{"formula": "orthorhombic Rb₅TeCl₃", "sg": "Cmcm", "xc": "r2SCAN+rVV10", "volume per atom [Å3/atom]": 39}
{"formula": "orthorhombic KLiO", "sg": "Cmce", "xc": "r2SCAN+rVV10", "crystal density [g/cm^3]": 2.41, "cohesive energy (E_coh) [eV atom⁻¹]": 3.40}